{"compound": "(1 0 0)-oriented iron(II) fluoride surface", "space_group": "C2/m, monoclinic", "system": "t_film = 7.7 Å", "method": "LDA", "remark": "not the ground state", "density of states within about 0.2 eV of the Fermi level [states/eV per atom]": 0.769, "spin polarisation near the Fermi level [%]": -100, "largest spin moment on one atom [μB]": 3.621}
{"compound": "ScPtGaAl", "system": "(110) film, about 12 Å thick (on the ordered crystal's own axes), with Lu for the outermost Sc", "method": "HSE12s", "density of states within about 0.2 eV of the Fermi level [states/eV per atom]": 0.386}